Computed values

orthorhombic CaZrO3, Si_O defect (3-fold site), 1 in 24 by DFT (PBEsol) (remark: doubtful: two programs disagree under PBEsol) -> largest spin moment on one atom 0.721 μB
O3-NiO2, two-dimensional structure, 1 layer by DFT-LDA -> hole mass (harmonic mean over directions) 4.261 m_e
TiHf2TaSe8 (space group P2/m, #10), Cl_Se defect (site 2 of 4), 1 in 16 by rVV10 (remark: doubtful: a reported test of magnetic order or of stability may not show what is said of it) -> substitution energy -0.73 eV
In4AlPAs4 (space group I-4m2, #119) by PET-MAD-S 1.6 (machine-learned potential) -> elastic constant C44 38.90 GPa, Poisson's ratio (Hill average) 0.295, Vickers hardness (empirical estimate) 4.334 GPa, longitudinal speed of sound in a polycrystal 4.405 km/s, transverse speed of sound in a polycrystal 2.376 km/s, elastic Debye temperature 264.3 K
Ni2Ge (space group P63/mmc, #194), Mn_Ge defect, 1 in 12 by PET-OMat-S (machine-learned potential) -> substitution energy 0.76 eV
Ba4TiSn3S12 (space group I4mm) by DFT (PBEsol) -> volume 26.0 Å³ per atom
NaLiSeO4(100) surface (space group I-4, #82), 13.2 Å film by HSEsol -> electron affinity 2.96 eV
ScPS4, Pb substituting for Sc in a sheet, 1 in 6 by HSEsol -> ionization energy 6.87 eV
SrLa2(10-10) surface (space group P-3m1, #164), 16.4 Å film by r2SCAN+SOC -> calculated band gap 0.00 eV
Ti6Ga2O (space group Fm-3m, #225) by DFT (PBEsol) (remark: without LO-TO splitting) -> highest zone-center phonon 516 cm⁻¹
Pd9CuIn2 (space group P4/mmm), neutral In-on-Pd antisite (site 1 of 4), 24-atom cell, from the pure elements by r2SCAN meta-GGA -> formation energy -1.67 eV
Pt8PdAl2(001) surface (space group C2/m, #12), 17.8 Å film by WC (remark: doubtful: it includes the strain energy of another functional's geometry) -> surface energy 2.27 J/m²